Computed values

Compound & Symmetry & lab value & Theory & Elastic constant C33 [GPa] & Elastic constant C44 [GPa] & Poisson's ratio (Hill average) \\
\hline
boron nitride & P-6m2, no. 187 & BN (cubic, F-43m): Poisson's ratio = 0.15 & vdW-DF-cx & 47.78 & 8.96 & 0.225 \\